DFT results

Q: What does r²SCAN give for B at the Σ5 (001) twist GB in bcc W (solute coverage of one atom per 1.00 nm²) (remark: not checked against measurements)?
A: The solute energy at the most stable free-surface site on either side of the fracture, relative to interstitial solution in bulk W (negative = segregates) is -4.16 eV.